DFT results

We ran DFT-PBEsol on orthorhombic Cr5C4N (Amm2) and found that its energy of formation is -0.3 eV/atom.
We ran Boltzmann equation in r2SCAN+rVV10 on orthorhombic Zn3TeS2 (Cmc21) (temperature: 300) and found that its mean lattice thermal conductivity at 300 K by the Boltzmann equation in r2SCAN is 14.80 W/(m K), its lattice thermal conductivity in r2SCAN with dispersion forces at 300 K in the worst direction is 14.3 W/(m K), its ratio of the best direction's lattice thermal conductivity to the worst's at 300 K by the Boltzmann equation in r2SCAN is 1.08, its mean width of the phonons, as a share of their frequency, at 300 K by the Boltzmann equation in r2SCAN is 1.39 % and its share of the lattice thermal conductivity that is tunnelling between modes at 300 K by the Boltzmann equation in r2SCAN is 0.89 %.
We ran DFT-r2SCAN on orthorhombic Cs5SiBiAs2 (Pnma) and found that its net moment is 0.0 μB/atom.
We ran DFT-r2SCAN on LiSc3Se4 (R-3m) and found that its shear modulus is 36 GPa and its Young's modulus is 90 GPa.
When monoclinic Cu5S2Cl3 (C2) is calculated with DFT-PBEsol, the volume is 18 Å³/atom.
When Cu2AlBSe4 (I-4) is calculated with Boltzmann equation in r2SCAN, the share of the lattice thermal conductivity that is tunnelling between modes at 300 K by the Boltzmann equation in r2SCAN is 2.58 %, the ratio of the lattice thermal conductivity in r2SCAN at 300 K in the best direction to that in the worst is 1.1, the lattice thermal conductivity in r2SCAN at 300 K in the worst direction is 4.87 W/(m K), the mean width of the phonons, as a share of their frequency, in r2SCAN at 300 K is 2.0 % and the mean lattice thermal conductivity at 300 K by the Boltzmann equation in r2SCAN is 5.04 W/(m K).
When orthorhombic RaSnS3 (Pnma) is calculated with HSE06+D3, the computed band gap is 1.8 eV.
When the (111) surface of CdZr4N6 (C2/m) is calculated with DFT-PBEsol, the surface energy is 1.4 J/m2.